PBE run on NbWV2O8 (space group P2/m) finished: shortest distance from V to its first shell of neighbours = 1.959 Å, longest distance from V to its first shell of neighbours = 2.023 Å
r²SCAN run on brannerite-type zinc metavanadate finished: shortest distance from V to its first shell of neighbours = 1.671 Å, longest distance from V to its first shell of neighbours = 1.844 Å